{"formula": "PbCu2MgSnTe4", "sg": "Cm", "xc": "r2SCAN+rVV10", "volume [Å³ per atom]": 27.6}
{"formula": "ZrOsSb", "sg": "F-43m", "xc": "DFT-r2SCAN", "volume [Å³ per atom]": 21.3}
{"formula": "Mg2PtAuSnSb", "sg": "R3m", "xc": "DFT-PBEsol", "volume [Å³ per atom]": 21.3}
{"formula": "YAsO3", "sg": "P2_1/c", "xc": "r2SCAN+rVV10", "volume [Å³ per atom]": 12.7}
{"formula": "NaLiV2Mo2O12", "sg": "Cm", "xc": "r2SCAN+rVV10", "volume [Å³ per atom]": 12.0}
{"formula": "TiTaRu4AlSi", "sg": "P4/mmm", "xc": "DFT-HSE06", "volume [Å³ per atom]": 13.8}
{"formula": "Tl5VO5 (thallium vanadium oxide)", "sg": "P1", "xc": "r2SCAN+rVV10", "volume [Å³ per atom]": 20.2}
{"formula": "AcFeO3 (actinium iron oxide)", "sg": "Imma", "xc": "DFT-r2SCAN", "volume [Å³ per atom]": 12.6}
{"formula": "Hf2SiAsTe2", "sg": "P-4m2", "xc": "DFT-r2SCAN", "volume [Å³ per atom]": 23.8}
{"formula": "Ra2Pt2Ag intermetallic", "sg": "Immm", "xc": "DFT-r2SCAN", "volume [Å³ per atom]": 27.9}
{"formula": "HfZr2N4 (hafnium zirconium nitride)", "sg": "Fd-3m", "xc": "DFT-r2SCAN", "volume [Å³ per atom]": 13.5}
{"formula": "Pt3Zn2Ga", "sg": "Pmmm", "xc": "optB86b-vdW", "volume [Å³ per atom]": 14.5}